Computed values

r2SCAN ΔSCF on r2SCAN+rVV10 geometries gives an S atom (in C2H5S; bonded to C, and to 3 Ru of the surface) of the adsorbed product of the step EtSH → SEt* + H* (EtSH dissociates at a bond to H) on bare Ru(0001) (coverage 0.99 per nm²) (remark: not checked against measurements; the product may have lower forms) a core-level S 2p3/2 binding-energy shift (relative to S bonded to H and C in gaseous EtSH, after adding the adsorbate-free surface's work function) of -1.33 eV, an initial-state part of the S 2p3/2 shift (relative to S bonded to H and C in gaseous EtSH, after adding the adsorbate-free surface's work function) of 2.48 eV and a final-state (screening) part of the S 2p3/2 shift (relative to S bonded to H and C in gaseous EtSH, after adding the adsorbate-free surface's work function) of -3.81 eV.